PBEsol+SOC + Landauer transport run on CsCl-type IrAl(110) / 4 atomic planes of rock-salt TiN(001) / CsCl-type IrAl(110) junction, layers given from bottom to top, coincidence supercell of 7:10:7 surface cells, strain ≤ 0.6%, close-packed directions rotated by 9° then 9° from one crystal to the next (remark: the same calculation in r2SCAN missed its lab check on sharp joins of pure metals; an idealized interface) finished: specific resistance = 14.9 fΩ m², mean electron reflection probability = 81.9 %, Landauer conductance per area = 0.05489 ×10¹⁵ S/m²